Formula; Space group; System; Method; Remark; Isotropic hf interaction constant a of ⁶⁹Ga [MHz]; Ga-69 dipolar hyperfine constant A_dip (A∥ = A_iso + 2A_dip) [MHz]
β-Ga2O3; C2/m, No. 12; strontium replacing gallium, charge +1, spin 1, on the Ga site with 6 O at a mean 2.00 Å, about Cs symmetry, nucleus: Ga with 6 O at 1.93 to 2.08 Å, 4.11 Å from the atom with the most spin, mean of 2 alike; DFT-HSE06; "a lower, rearranged state exists; the isotropic part lacks core polarization"; -16.0; 1.11
wurtzite GaN; -; osmium replacing gallium, charge 0, spin 1/2, about Cs symmetry, nucleus: Ga with 4 N at 1.95 to 1.96 Å, 3.19 Å from the atom with the most spin, mean of 2 alike; PBEsol on HSE06 geometries; the isotropic part lacks core polarization; 6.40; -0.72